{"formula": "α-cristobalite SiO2(101) with 2.4 OSiMe3 and 2.4 OH per nm²", "case": "C atom (in a molecule with no bond to the surface; bonded to 3 H and S) of intact adsorbed MeSO3H, coverage 0.61 per nm²", "xc": "HSE06 ΔSCF on r2SCAN+rVV10 geometries", "remark": "not checked against measurements; one of several forms of this termination", "shift in carbon 1s binding energy from that of carbon bonded to 3 H and S in methanesulphonic acid vapour [eV]": -1.24}